{"formula": "Cu", "sg": "Fm-3m", "case": "solute Mo on the (111) surface, unreconstructed, with the A step (close-packed, with a square microfacet), on the vicinal (557) surface with terraces 12.4 Å wide, one Mo per 7.6 Å of step, with Mo attached to the step as an adatom", "xc": "GGA-PBEsol", "remark": "converged only to about 0.04 eV", "work function change relative to the clean surface [eV]": -0.25}